CsRbSnO3 [C2/c] was studied in DFT (r2SCAN), where its D_calc equals 5.13 g cm⁻³, its energy relative to the most stable decomposition products equals 9 meV atom⁻¹ and its E_coh equals 3.95 eV per atom.
Within rev-vdW-DF2, NeIn [P-3m1] is found to have a D_calc of 4.10 g cm⁻³ and a DOS(EF) of 0.27 per eV per atom.
monoclinic BaSn₄Ta₄O₁₅ [Cm] was studied in DFT (r2SCAN), where its D_calc equals 6.97 g cm⁻³, its energy relative to the most stable decomposition products equals 95 meV atom⁻¹ and its E_coh equals 6.24 eV per atom.
orthorhombic LiLuCo₂B₈ [Amm2] was studied in DFT (r2SCAN), where its D_calc equals 6.20 g cm⁻³, its E_coh equals 5.80 eV per atom and its DOS(EF) equals 0.164 per eV per atom.
cubic TlRa₂TaO₆ [Fm3̄m] was studied in DFT (r2SCAN), where its D_calc equals 10.04 g cm⁻³, its energy relative to the most stable decomposition products equals -59 meV atom⁻¹ and its E_coh equals 5.61 eV per atom.
Within DFT-PBEsol, cubic Sc₃AlBr₃ [Pm3̄m] is found to have a D_calc of 4.10 g cm⁻³ and a DOS(EF) of 0.24 per eV per atom.
monoclinic Li₂Mg₂TeO₆ [C2/m] was studied in DFT (r2SCAN), where its D_calc equals 4.14 g cm⁻³, its energy relative to the most stable decomposition products equals 52 meV atom⁻¹ and its E_coh equals 4.52 eV per atom.
Within DFT (r2SCAN), Li2BaGeO4 [I-42m] is found to have a D_calc of 4.60 g cm⁻³ and an E_coh of 4.92 eV per atom.
Within r2SCAN+rVV10, cubic KBr [Pm3̄m] is found to have a D_calc of 3.25 g cm⁻³, an energy relative to the most stable decomposition products of 33 meV atom⁻¹ and an E_coh of 3.15 eV per atom. When KBr (NaCl type, Fm-3m) is measured, the cohesive energy is 3.08 eV per atom. When KBr (rocksalt, Fm-3m) is measured, the density is 2.75 g/cm³.
Within DFT (r2SCAN), rhombohedral ScNbC₂ [R3̄m] is found to have a D_calc of 5.71 g cm⁻³, an energy relative to the most stable decomposition products of -50 meV atom⁻¹, an E_coh of 7.17 eV per atom and a DOS(EF) of 0.13 per eV per atom.
Within DFT-PBE, tetragonal Li₄Si [I4/mmm] is found to have a D_calc of 1.23 g cm⁻³, an energy relative to the most stable decomposition products of 254 meV atom⁻¹, an E_coh of 2.17 eV per atom and a DOS(EF) of 0.08 per eV per atom.
Sm3NbO7 [Ama2] was studied in DFT (r2SCAN), where its D_calc equals 7.04 g cm⁻³ and its energy relative to the most stable decomposition products equals -7 meV atom⁻¹.
orthorhombic CsH₂AsO₄ [Fdd2] was studied in r2SCAN+rVV10, where its D_calc equals 3.67 g cm⁻³, its energy relative to the most stable decomposition products equals -11 meV atom⁻¹ and its E_coh equals 3.99 eV per atom. When CsH2AsO4 (I-42d) is measured, the density is 3.53 g/cm³ (single crystal).
Within r2SCAN+D3, tetragonal SrHCl [P4/nmm] is found to have a D_calc of 3.58 g cm⁻³ and an energy relative to the most stable decomposition products of -55 meV atom⁻¹. In the lab, it shows a density of 3.48 g/cm³ (PbClF type, 298 K).
Within DFT (r2SCAN), orthorhombic La₂O₃ [Cmc2₁] is found to have a D_calc of 6.35 g cm⁻³ and an E_coh of 6.86 eV per atom. As measured, La2O3 (P-3m1) has a cohesive energy of 7.052 eV per atom (heats of formation). As measured, La2O3 (hexagonal, P-3m1) has a density of 6.51 g/cm³ (X-ray).
Within DFT-PBE, LiPtCu [Cmmm] is found to have a D_calc of 11.12 g cm⁻³, an energy relative to the most stable decomposition products of 67 meV atom⁻¹, an E_coh of 3.90 eV per atom and a DOS(EF) of 0.38 per eV per atom.
Within DFT (r2SCAN), MgCuAl [Imma] is found to have a D_calc of 4.09 g cm⁻³, an energy relative to the most stable decomposition products of 9 meV atom⁻¹, an E_coh of 3.27 eV per atom and a DOS(EF) of 0.19 per eV per atom.
Within DFT (r2SCAN), tetragonal Ti₂MoPdCd [I4mm] is found to have a D_calc of 8.26 g cm⁻³, an energy relative to the most stable decomposition products of 2 meV atom⁻¹, an E_coh of 4.38 eV per atom and a DOS(EF) of 0.57 per eV per atom.
Within vdW-DF3-opt2, LiMoN2 [R3m] is found to have a D_calc of 5.69 g cm⁻³, an energy relative to the most stable decomposition products of 30 meV atom⁻¹ and a DOS(EF) of 0.68 per eV per atom.
Within DFT-PBEsol, monoclinic BaSrNCl [P2₁/m] is found to have a D_calc of 4.65 g cm⁻³.
Within r2SCAN+rVV10, NaCl-type LuBi is found to have a D_calc of 10.87 g cm⁻³, an energy relative to the most stable decomposition products of -300 meV atom⁻¹, an E_coh of 4.50 eV per atom and a DOS(EF) of 0.11 per eV per atom.
tetragonal LiScSe₂ [I4₁/amd] was studied in DFT (r2SCAN), where its D_calc equals 4.25 g cm⁻³, its energy relative to the most stable decomposition products equals 34 meV atom⁻¹ and its E_coh equals 4.46 eV per atom.
Within r2SCAN+rVV10, monoclinic SrAl₂Si₂O₈ [C2/c] is found to have a D_calc of 3.10 g cm⁻³, an energy relative to the most stable decomposition products of 9 meV atom⁻¹ and an E_coh of 6.51 eV per atom. Measurements on it find a density of 3.08 g/cm³ (monocelsian).
Within DFT (r2SCAN), monoclinic Li₃ZnSbO₅ [Cm] is found to have a D_calc of 5.00 g cm⁻³, an energy relative to the most stable decomposition products of 21 meV atom⁻¹ and an E_coh of 4.20 eV per atom.
Within DFT (r2SCAN), cubic MgCu [Pm3̄m] (no spin) is found to have a D_calc of 4.81 g cm⁻³, an E_coh of 2.86 eV per atom and a DOS(EF) of 0.28 per eV per atom.
Within r2SCAN+rVV10, SrSiH6 [R-3m] is found to have a D_calc of 2.63 g cm⁻³, an energy relative to the most stable decomposition products of 7 meV atom⁻¹ and an E_coh of 2.89 eV per atom.
tetragonal ScNiGa₅ [P4/mmm] was studied in DFT (r2SCAN), where its D_calc equals 6.73 g cm⁻³, its energy relative to the most stable decomposition products equals -7 meV atom⁻¹, its E_coh equals 3.73 eV per atom and its DOS(EF) equals 0.34 per eV per atom.
triclinic NH₃OF₄ [P1] was studied in r2SCAN+rVV10, where its D_calc equals 1.94 g cm⁻³, its energy relative to the most stable decomposition products equals 8 meV atom⁻¹ and its E_coh equals 3.31 eV per atom.
tetragonal Ca₂PtPb [P4/mmm] was studied in DFT (LDA), where its D_calc equals 8.56 g cm⁻³ and its DOS(EF) equals 0.35 per eV per atom.
hexagonal Na₂Sr₃ [P6₃/mmc] was studied in DFT (r2SCAN), where its D_calc equals 2.02 g cm⁻³, its energy relative to the most stable decomposition products equals 47 meV atom⁻¹, its E_coh equals 1.46 eV per atom and its DOS(EF) equals 0.80 per eV per atom.
InAl4P5 [I-4] was studied in r2SCAN+rVV10, where its D_calc equals 2.94 g cm⁻³, its energy relative to the most stable decomposition products equals 1 meV atom⁻¹ and its E_coh equals 4.19 eV per atom.
rhombohedral AgRhS₂ [R3̄m] was studied in DFT (r2SCAN), where its D_calc equals 5.90 g cm⁻³, its energy relative to the most stable decomposition products equals -27 meV atom⁻¹ and its E_coh equals 4.02 eV per atom.